| Compound | System | Theory | Remark | Result |
|---|---|---|---|---|
| amorphous gallium-zinc oxide (1:1 Ga:Zn) | O atom (neighbours Ga at 1.84 Å (which has 3 O), Ga at 1.87 Å (4 O), Zn at 1.94 Å (3 O); 2.91 Å from the defect) at an O vacancy (charge +1; the missing O was bonded to 2 Ga and 2 Zn; nearest metals Ga at 1.9 Å, Zn at 1.9 Å, Zn at 2.5 Å, Zn at 3.0 Å and Ga at 3.1 Å) | HSE06 on r²SCAN geometries | not checked against measurements; a learned potential made the glass; this form is never the stable one in HSE06 | ¹⁷O Fermi contact term -96.0 MHz; principal ¹⁷O hyperfine coupling constant of smallest magnitude -87.0 MHz; intermediate-magnitude principal value of the ¹⁷O hyperfine tensor -88.0 MHz; largest-magnitude principal component of the oxygen-17 hyperfine interaction -113 MHz |
| bare TiN(100) | reaction [C5H7O2]* + Ru(EtCp)(dmpd) → dmpd* + [C5H7O2]Ru(EtCp)* (Ru(EtCp)(dmpd) = (2,4-dimethylpentadienyl)(ethylcyclopentadienyl)ruthenium) at a full inhibitor layer of acetylacetone (enol) (bound by Hacac → C5H7O2* + ½ H2; 3.4 per nm²), less one molecule per cell,, 1.78 nm² cell | rev-vdW-DF2//r²SCAN+rVV10 | not checked against measurements; a structure isn't fully relaxed; from a constrained structure, not a true saddle; its electronic state is in doubt | ΔE‡ (from the adsorbed state) 5.49 eV |
| S substituting for Si at the coincidence interface of tetragonal MoSi2(110) with Ta-terminated WC-type TaN(0001) | one solute atom per 0.71 nm², matched at 4:9 surface cells, rotated by 0.1°, TaN strained by 2.8% and 2.5% | PBEsol | not checked against measurements; an idealized interface, with no sites tried inside the TaN | segregation energy at the most stable site, relative to a substitutional site in bulk MoSi<sub>2</sub> (negative = favorable segregation) -1.00 eV |
| amorphous SiO<sub>2</sub> with 4.1 OH/nm² | reaction [CH3O3S]* + MoCl5 → Cl* + [CH3O3S]MoCl4 at a full inhibitor layer of methanesulfonic acid (bound by MeSO3H + OH* → CH3SO3* + H2O; 3.4 per nm²), less one molecule per cell,, 1.45 nm² supercell, gas pressure 10 Pa | transition-state theory on r²SCAN+rVV10 | not checked against measurements; a higher saddle may lie on the way; from a constrained structure, not a true saddle; one patch of a glass that a learned potential made; the slab has a lower form; with estimated vibrations | Arrhenius activation energy E<sub>a</sub> with the adsorbed state as initial state, T = 400 °C 1.41 eV; log10 of the pre-exponential factor for the reaction from the adsorbed state in s⁻¹ at 400 °C 13.2; log10 of the rate constant from the adsorbed state in s⁻¹ at 400 °C 2.6; log10 of the rate constant of the reverse reaction in s⁻¹ at 400 °C 7.8; log10 of the reaction probability per impingement at T = 400 °C -8.6 |